Crystal & Symmetry & Theory & Cell volume per atom [Å^3/atom] \\
\hline
YRhPdZn & F$\bar{4}$3m, #216 & OFR2 & 16.7 \\